First-principles data

Crystal, Space group, Method, Mean atomic volume [Å3/atom]
ordered GaP0.75As0.25, Amm2, GFN1-xTB (tight binding), 23